formula	case	functional	remark	stable charge across the gap of amorphous InGa3Zn2O8 [e]
hydrogen interstitial close to the amorphous HfO2/amorphous InGa3Zn2O8 interface	3.3 Å deep in the amorphous InGa3Zn2O8 measured from interface #2, number of O bonds 1 for charge +1 e and 1 for charge -1 e	TASK	one site in one model; shallow levels aren't counted; includes a wider rearrangement of the stack; its depth differs with its charge	1